Simulation summary

According to r2SCAN+rVV10, ScSbSe₃ in R3m has an isochoric specific heat at 298 K of 0.296 J/(g K).

At the r2SCAN+rVV10 level, monoclinic K₂TeBr₆ shows an isochoric specific heat at 298 K of 0.320 J/(g K).